Simulation summary

ClIRb (P-1), (100) facet, 4.6 Å slab
functional: HSE
E_surf: 0.14 J/m^2